Simulation summary

bare TiN(100), reaction Mn(iPr-amd)2 → Mn(iPr-amd)* + iPr-amd* (Mn(iPr-amd)2 = bis(N,N'-diisopropylacetamidinato)manganese), 1.78 nm² cell, gas at 10 Pa
functional: transition-state theory on rev-vdW-DF2//r²SCAN+rVV10
remark: this method missed its lab check on sticking probabilities; from a constrained structure, not a true saddle; with estimated vibrations
k_B T² d ln k/dT for the reaction from the adsorbed state at 250 °C: 0.99 eV
log10(k/s⁻¹) from the adsorbed state at 250 °C: 5.4
log10 of the back-reaction rate constant in s⁻¹ at 250 °C: -0.2
log10 of the site-normalized forward reaction rate in s⁻¹ at 250 °C, treating the reaction as irreversible: 4.1

a-HfO2 slab with 6.7 surface OH per nm², reaction HfCl4 → HfCl3* + Cl* at a full inhibitor layer of benzotriazole (bound by benzotriazole + OH* → C6H4N3* + H2O; 4.2 per nm²), less one molecule per cell,, at a gas pressure of 10 Pa, in a 1.19 nm² simulation cell
functional: transition-state theory on optB88-vdW//r²SCAN+rVV10
remark: not checked against measurements; from a constrained structure, not a true saddle; one patch of a glass that a learned potential made; the top may be a constrained point on the way into the layer; with estimated vibrations
k_B T² d ln k/dT for the reaction from the adsorbed state at 250 °C: 0.86 eV
log10(k/s⁻¹) from the adsorbed state at 250 °C: 6.1
log10 of the site-normalized forward reaction rate in s⁻¹ at 250 °C, treating the reaction as irreversible: 2.3

Cu (111), bare, reaction [C4H9S]* + CoCp(CO)2 → [C4H9S]Co(C5H5)(CO)* + CO (CoCp(CO)2 = dicarbonyl(cyclopentadienyl)cobalt) at a full inhibitor layer of butanethiol (bound by BuSH → C4H9S* + ½ H2; 6.1 per nm²), less one molecule per cell,, at a gas pressure of 10 Pa, in a 1.48 nm² simulation cell
functional: transition-state theory on r²SCAN+rVV10
remark: not checked against measurements; the top may be a constrained point on the way into the layer; with estimated vibrations
k_B T² d ln k/dT for the reaction from the adsorbed state at 250 °C: 1.93 eV
log10(A / s⁻¹) for the reaction from the adsorbed state at 250 °C: 12.6
log10(k/s⁻¹) from the adsorbed state at 250 °C: -6.1
log10 of the back-reaction rate constant in s⁻¹ at 250 °C: 7.6
log10 of the fraction of impinging molecules that react at 250 °C: -19.5

Ru (0001), bare, reaction HfCl4 → HfCl3* + Cl* at a full inhibitor layer of 1-hexene (bound by BuCHCH2 → C6H11* + ½ H2; 4.4 per nm²), less one molecule per cell,, at a gas pressure of 10 Pa, in a 1.57 nm² simulation cell
functional: transition-state theory on optB88-vdW//r²SCAN+rVV10
remark: not checked against measurements; from a constrained structure, not a true saddle; the inhibitors move aside, over an unknown barrier; the top may be a constrained point on the way into the layer; with estimated vibrations
k_B T² d ln k/dT for the reaction from the adsorbed state at 250 °C: 0.76 eV
log10(k/s⁻¹) from the adsorbed state at 250 °C: 5.0
log10 of the back-reaction rate constant in s⁻¹ at 250 °C: 5.0
log10 of the site-normalized forward reaction rate in s⁻¹ at 250 °C, treating the reaction as irreversible: 0.3